With r2SCAN meta-GGA, we obtain for Zn deposited on HfSiO4 (remark: a learned potential made the glass) a work function of the separated electrode of 4.178 eV and an unrelaxed W_ad of 0.463 J m-2. Calculations on largely disordered Zr3Ni deposited on Al2O3 with r2SCAN meta-GGA (remark: a learned potential made the glass) yield a work function of the separated electrode of 3.342 eV and an unrelaxed W_ad of 4.015 J m-2.